DFT results

| Compound | System | Theory | Remark | Result |
|---|---|---|---|---|
| OH-terminated amorphous HfO2 (6.7 OH nm⁻²) | reaction [C8H17S]* + Hf(NMe2)4 → NMe2* + [C8H17S]Hf(NMe2)3 (Hf(NMe2)4 = tetrakis(dimethylamido)hafnium) at a full inhibitor layer of 1-octanethiol (bound by OctSH + OH* → C8H17S* + H2O; 4.2 per nm²), less one molecule per cell,, 1.19 nm² cell | rev-vdW-DF2//r2SCAN+rVV10 | not checked against measurements; one patch of a glass that a learned potential made | reaction energy from the separated reactants to the adsorbed products 0.19 eV |
| Si0.5Ge0.5(100)-(2×1):H (1 H per dimer atom) | reaction Ge-H* + MoO2Cl2 → Ge-MoO2Cl* + HCl, 1.22 nm² cell | HSE06-D3(BJ)//r2SCAN+rVV10 | not checked against measurements; one random arrangement of the alloy | reaction energy from the separated reactants to the adsorbed products -0.21 eV; reaction energy from the separated reactants to the separated products 0.11 eV; E_des of the gaseous product 0.33 eV |
| OH-terminated disordered RuO2 layer on Ru(0001) at 3.8 OH/nm², modelling native ruthenium oxide | reaction O-H* + Zr(NMe2)4 → O-Zr(NMe2)3* + HNMe2 (Zr(NMe2)4 = tetrakis(dimethylamido)zirconium), 1.57 nm² cell | optB88-vdW//r2SCAN+rVV10 | not checked against measurements; its electronic state is in doubt; one patch of a glass that a learned potential made | reaction energy from the separated reactants to the adsorbed products -3.74 eV; reaction energy from the separated reactants to the separated products -2.35 eV; ΔE, separated reactants → separated products, annealed surface -2.43 eV; E_des of the gaseous product 1.38 eV |
| Cu (111), bare | reaction [C4H9S]* + Ta(NtBu)(NMe2)3 → NMe2* + [C4H9S]Ta(NtBu)(NMe2)2* (Ta(NtBu)(NMe2)3 = (tert-butylimido)tris(dimethylamido)tantalum) at a full inhibitor layer of butanethiol (bound by BuSH → C4H9S* + ½ H2; 6.1 per nm²), less one molecule per cell,, 1.48 nm² cell | rev-vdW-DF2//r2SCAN+rVV10 | not checked against measurements; a product has no bond to the surface, and might desorb; a surface atom is drawn up, over an unknown barrier | reaction energy from the separated reactants to the adsorbed products 1.58 eV; reaction energy from the separated reactants to the separated products 3.58 eV |
| pristine (100) surface of TiN | reaction GaMe3 → C3H8Ga* + H* (by C-H scission, on the surface's metal atoms; GaMe3 = trimethylgallium) at a full inhibitor layer of aniline (bound by aniline → C6H6N* + ½ H2; 4.5 per nm²), 1.78 nm² cell | optB88-vdW//r2SCAN+rVV10 | not checked against measurements; other bonds change too | reaction energy from the separated reactants to the adsorbed products 1.48 eV |
| amorphous Si3N4, surface groups: 4.3 NH2/nm² + 4.3 NH/nm² | reaction [C9H21NO3Si]H* + HfCl4 → [C9H21NO3Si]HfCl3* + HCl at a full inhibitor layer of (3-aminopropyl)triethoxysilane (bound by APTES → SiC9H22NO3* + H*; 1.7 per nm²), 1.16 nm² cell | r2SCAN+rVV10 | not checked against measurements; its edge-sharing tetrahedra may be unusually reactive; one patch of a glass that a learned potential made; the reference layer relaxed to a lower form; the slab has a lower form | reaction energy from the separated reactants to the separated products 0.12 eV |
| amorphous SiO2 with 4.1 OH per nm² | reaction [C4H12NSi]* + Mo(MeCp)(CO)2(NO) → [C4H12NSi]Mo(MeCp)(CO)(NO)* + CO (Mo(MeCp)(CO)2(NO) = dicarbonyl(methylcyclopentadienyl)(nitrosyl)molybdenum) at a full inhibitor layer of bis(dimethylamino)dimethylsilane (bound by SiMe2(NMe2)2 + H* → SiC4H12N* + C2H7N; 2.1 per nm²), less one molecule per cell,, 1.45 nm² cell | rev-vdW-DF2//r2SCAN+rVV10 | not checked against measurements; one patch of a glass that a learned potential made; the reference layer relaxed to a lower form; the slab has a lower form | reaction energy from the separated reactants to the adsorbed products 1.10 eV; reaction energy from the separated reactants to the separated products 1.11 eV |
| pristine cubic TaN(100), distorted | reaction Mo(PhEt)2 → C16H19Mo* + H* (by C-H scission, on the surface's metal atoms; Mo(PhEt)2 = bis(ethylbenzene)molybdenum), 1.54 nm² cell | r2SCAN+rVV10 | not checked against measurements; a structure isn't fully relaxed; the ideal slab's distortion is peculiar to this cell | reaction energy from the separated reactants to the adsorbed products -2.67 eV |
| a-WO3 with 4.1 OH/nm² (W native oxide model) | reaction Mo(cht)(CO)3 → Mo(cht)(CO)2* + CO (Mo(cht)(CO)3 = tricarbonyl(cycloheptatriene)molybdenum), 1.46 nm² cell | r2SCAN+rVV10 | not checked against measurements; one patch of a glass that a learned potential made; the path was followed in a higher electronic state | reaction energy from the separated reactants to the adsorbed products 0.57 eV |
| hydroxylated monoclinic ZrO2(-111), with 4.5 bridging OH per nm², carrying the product of O-H* + RuCpEt(CO)2 → O-RuEt(CO)2* + CpH | reaction RuEt(CO)2* + H2 → RuH(CO)2* + C2H6, 1.33 nm² cell | optB88-vdW//r2SCAN+rVV10 | not checked against measurements; the reference surface relaxed to a lower form | reaction energy from the separated reactants to the adsorbed products -0.65 eV; reaction energy from the separated reactants to the separated products -0.26 eV; ΔE, separated reactants → separated products, annealed surface -0.57 eV; E_des of the gaseous product 0.39 eV |
| bare TiSi2(001) in the C54 phase | reaction C4H9S* + H2 → BuSH + H* at a full inhibitor layer of butanethiol (bound by BuSH → C4H9S* + H*; 5.1 per nm²), 1.57 nm² cell | r2SCAN+rVV10 | this method missed its lab check on layers' densities and losses; the slab has a lower form | reaction energy from the separated reactants to the adsorbed products 0.39 eV; reaction energy from the separated reactants to the separated products 1.83 eV; E_des of the gaseous product 1.44 eV |
| amorphous MoO3 with 4.1 OH per nm² (a model of molybdenum's native oxide) | reaction Ru(EtCp)2 → C14H17Ru* + H* (by C-H scission, and then H2O leaves to the gas; Ru(EtCp)2 = bis(ethylcyclopentadienyl)ruthenium) at a full inhibitor layer of 3-hexyne (bound by hexyne + H* → C6H11*; 2.7 per nm²), less one molecule per cell,, 1.46 nm² cell | optB88-vdW//r2SCAN+rVV10 | not checked against measurements; one patch of a glass that a learned potential made | reaction energy from the separated reactants to the adsorbed products -0.45 eV; reaction energy from the separated reactants to the separated products 0.41 eV |
| W (110), bare | reaction ZrCp(NMe2)3 → C11H22N3Zr* + H* (by C-H scission; ZrCp(NMe2)3 = (cyclopentadienyl)tris(dimethylamido)zirconium) at a full inhibitor layer of (dimethylamino)trimethylsilane (bound by SiMe3(NMe2) → SiC5H14N* + ½ H2; 2.0 per nm²), less one molecule per cell,, 1.48 nm² cell | optB88-vdW//r2SCAN+rVV10 | not checked against measurements | reaction energy from the separated reactants to the adsorbed products -2.04 eV |
| Mo (110), bare | reaction C6H17N2Si* → CH2* + C5H15N2Si* at a full inhibitor layer of bis(dimethylamino)dimethylsilane (bound by SiMe2(NMe2)2 → SiC6H17N2* + ½ H2; 2.0 per nm²), 1.54 nm² cell | RPBE//r2SCAN+rVV10 | r2SCAN+rVV10 missed its lab check on layers' densities and losses; the products may lie far above their lowest places | ΔE_rxn to the adsorbed products -0.16 eV |
| Ir (111), bare | reaction MoF6 → MoF5* + F*, 1.02 nm² cell | r2SCAN+rVV10 | not checked against measurements; the product is barely a minimum | reaction energy from the separated reactants to the adsorbed products -0.80 eV |
| Si(100)-(2×1), with one H on each dimer atom, carrying the product of Ru(PhEt)(Et-chd) → Ru(PhEt)* + Et-chd | reaction RuH(PhEt)* + H2 → RuH(H2)* + PhEt, 1.18 nm² cell | optB88-vdW//r2SCAN+rVV10 | not checked against measurements; the precursor's own reaction is doubtful | reaction energy from the separated reactants to the separated products 1.76 eV |
| H-passivated 4H-SiC(0001) with one H atom per top-layer Si | reaction Ru(dmbd)(CO)3 → Ru(dmbd)(CO)2* + CO (Ru(dmbd)(CO)3 = tricarbonyl(2,3-dimethylbutadiene)ruthenium), 0.98 nm² cell | ωB97M-V//r2SCAN+rVV10 | not checked against measurements; on the hexagonally stacked one of this polytype's two terraces | reaction energy from the separated reactants to the adsorbed products 0.71 eV; reaction energy from the separated reactants to the separated products 0.85 eV; E_des of the gaseous product 0.13 eV |
| Ru (0001), bare | reaction Ru(EtCp)2 → C14H17Ru* + H* (by C-H scission; Ru(EtCp)2 = bis(ethylcyclopentadienyl)ruthenium) at a full inhibitor layer of butyl(dimethylamino)dimethylsilane (bound by SiMe2(nBu)(NMe2) → SiC8H20N* + ½ H2; 1.9 per nm²), less one molecule per cell,, 1.57 nm² cell | rev-vdW-DF2//r2SCAN+rVV10 | not checked against measurements; the inhibitors move aside, over an unknown barrier | reaction energy from the separated reactants to the adsorbed products -2.44 eV |
| bare WC(0001), ending in W | reaction HfCl4 → HfCl3* + Cl* at a full inhibitor layer of aniline (bound by aniline → C6H6N* + ½ H2; 3.4 per nm²), less one molecule per cell,, 0.88 nm² cell | r2SCAN+rVV10 | not checked against measurements; the layer has a lower form | reaction energy from the separated reactants to the adsorbed products -2.61 eV |
| Pt (111), bare | reaction C6H15O3Si* + H2 → Si(nPr)(OMe)3 + H* at a full inhibitor layer of trimethoxy(propyl)silane (bound by Si(nPr)(OMe)3 → SiC6H15O3* + ½ H2; 1.8 per nm²), 1.67 nm² cell | RPBE//r2SCAN+rVV10 | r2SCAN+rVV10 missed its lab check on layers' densities and losses | reaction energy from the separated reactants to the adsorbed products -0.99 eV; reaction energy from the separated reactants to the separated products -1.89 eV; E_des of the gaseous product -0.90 eV |
| hydroxylated wurtzite ZnO(0001), with 5.6 bridging OH per nm² | reaction HfCl4 → HfCl3* + Cl* at a full inhibitor layer of aniline (bound by aniline + OH* → C6H6N* + H2O; 4.9 per nm²), less one molecule per cell,, 1.44 nm² cell | r2SCAN+rVV10 | not checked against measurements; a product has no bond to the surface, and might desorb; a surface atom is drawn up, over an unknown barrier; other bonds change too; the polar slab has an unscreened field | reaction energy from the separated reactants to the adsorbed products -1.38 eV |